DFT results

wurtzite AlN with Be on 8.33% of the cation sites and Ge on 8.33% of the cation sites, stress-free, one quasi-random Al40Be4Ge4N48 cell, uniform polarization reversal through the layered hexagonal structure
functional: LDA
remark: the same calculation in r2SCAN+rVV10 missed its lab check; real films switch at far lower fields
ideal coercive field from the steepest point of the switching energy profile, forward: 27.1 MV/cm
intrinsic E$_{c}$ from the steepest slope of the path (backward): 27.8 MV/cm

wurtzite AlN with Ca on 8.33% of the cation sites and Hf on 8.33% of the cation sites, (0001) film at +2% biaxial strain, one quasi-random Al40Ca4Hf4N48 cell, uniform polarization reversal through the layered hexagonal structure
functional: PBEsol
remark: the same calculation in r2SCAN+rVV10 missed its lab check; real films switch at far lower fields
ideal coercive field from the steepest point of the switching energy profile, forward: 20.1 MV/cm
intrinsic E$_{c}$ from the steepest slope of the path (backward): 19.2 MV/cm